Calculated properties

Task: estimate the transition-state theory on HSE06-D3(BJ) on r2SCAN+rVV10 geometries result for one Si atom on free-standing graphene with a divacancy rebuilt as three pentagons and three heptagons (remark: not checked against measurements; bonds of the sheet break open; rough, by a factor of ten or more; no tunnelling).
Answer: log₁₀(k/s⁻¹) for through-sheet barrier crossing from the landing site at 25 °C -47.5 and log₁₀(k/s⁻¹) for through-sheet barrier crossing from the landing site at 400 °C -14.1

Task: estimate the transition-state theory on r2SCAN+rVV10 result for a single Se atom on suspended monolayer h-BN with a tetravacancy formed by removing one N and its three nearest neighbours, its 6 edge atoms substituted by O (remark: not checked against measurements; the atom probably desorbs more easily than it passes; rough, by a factor of ten or more; no tunnelling).
Answer: log₁₀(k/s⁻¹) for through-sheet barrier crossing from the landing site at 25 °C -11.2, log10 ν₀ for crossing through the sheet from the landing site, 25 °C (ν₀ in s⁻¹) 11.1, log₁₀(k/s⁻¹) for through-sheet barrier crossing from the landing site at 400 °C 1.3 and log10 ν₀ for crossing through the sheet from the landing site, 400 °C (ν₀ in s⁻¹) 11.2

Q: What does transition-state theory on rev-vdW-DF2 on r2SCAN+rVV10 geometries give for one H atom interacting with a free-standing 1H-MoS<sub>2</sub> monolayer containing one V_S on its top face (remark: not checked against measurements; rough, by a factor of ten or more; no tunnelling)?
A: The log10 of the escape rate through the sheet in s⁻¹ from where it lands coming from above, T = 25 °C is -21.8 and the log10 of the escape rate through the sheet in s⁻¹ from where it lands coming from above, T = 400 °C is -2.4.

Task: estimate the transition-state theory on RPBE-D3(0) on r2SCAN+rVV10 geometries result for a lone N<sub>2</sub> molecule on free-standing 2D h-BN with a tetravacancy of one N and its three neighbours, the pore rim of 6 atoms each carrying one H (remark: not checked against measurements; rough, by a factor of ten or more; no tunnelling).
Answer: decadic logarithm of the sheet penetration rate (s⁻¹ per opening, from free gas at 1 bar, 25 °C) -18.3 and decadic logarithm of the sheet penetration rate (s⁻¹ per opening, from free gas at 1 bar, 400 °C) -5.2